Q: What does hybrid DFT (HSE06) give for a molecule of O₂ occupying an interstice of a low-density amorphous InGaZnO₄ network (mass density 5.24 g/cm³) (site bordering a void, geometry at charge 0: spin-triplet O₂, both O atoms without metal bonds) (remark: a learned potential made the glass; not checked against measurements, and a related check on crystals missed; one site in one model; includes a lasting rearrangement of the glass)?
A: The transition level (0/2-) below E_c is 0.41 eV, the acceptor level (0/-) below E_c is 0.60 eV and the double acceptor level (-/2-) below E_c is 0.23 eV.